{"compound": "cubic yttrium oxide", "system": "defect pair of a missing yttrium atom and nitrogen at the oxygen position, defect charge +2, C1 point symmetry", "method": "RPBE at r²SCAN's lattice", "average distance between the defect N atom and 2 neighboring O atoms [Å]": 1.276}